First-principles data

* tetragonal Y5Au4Zn (P4/mmm): r²SCAN K_0 87 GPa
* orthorhombic YWB4 (Pbam): r²SCAN electron effective mass m_e* along the c direction 0.42 mₑ, a-axis electron effective mass 0.50 mₑ, effective mass of electrons along the crystallographic b axis 0.70 mₑ
* Ni2TiGe (P63/mmc): r²SCAN nickel 3d density of states at the Fermi energy per eV per nickel atom 0.74, titanium 3d density of states at the Fermi energy per eV per titanium atom 1.20, germanium 4s density of states at the Fermi energy per eV per germanium atom 0.012, germanium 4p density of states at the Fermi energy per eV per germanium atom 0.41
* tetragonal IrCuSn4 (I41/amd): r²SCAN unscreened plasma energy of the conduction electrons 4.69 eV, position of the lowest plasmon resonance 14.93 eV, plasmonic figure of merit −ε′/ε″ at 633 nm 0.21, solar absorptance α_s (opaque) 36 %, daylight transmission at 10 nm thickness 17 %, width of the hyperbolic frequency range 0.00 eV
* orthorhombic Cr2MnGeN (Pmm2): r²SCAN modulus of elasticity in shear 49.1 GPa, Young's modulus E 128 GPa, negative ratio of transverse to axial strain 0.31, ρ 6.38 g/cm^3, inverse volume compressibility 110 GPa, universal elastic anisotropy index 1.7
* tetragonal MgCuP (P4/nmm): r²SCAN shifted to the HSE06 gap long-wavelength index of refraction 3.51, high-frequency dielectric constant 12.3, real refractive index (589 nm) 4.38, Δn(λ → ∞) 0.066, birefringence Δn at 589 nm 0.137, threshold energy for direct absorption of 1 per micrometer 1.30 eV
* monoclinic C12H15BrN2O2 (P21/m): r²SCAN+rVV10 modulus of elasticity in shear 5.2 GPa, Young's modulus E 13.9 GPa, negative ratio of transverse to axial strain 0.33, ρ 1.80 g/cm^3, inverse volume compressibility 12.9 GPa, universal elastic anisotropy index 5.0
* CsReBr6 (C2/c): r²SCAN+rVV10 average volume of cesium atoms by Bader partitioning 35.6 Å^3, average volume of rhenium atoms by Bader partitioning 14.3 Å^3, average volume of bromine atoms by Bader partitioning 33.1 Å^3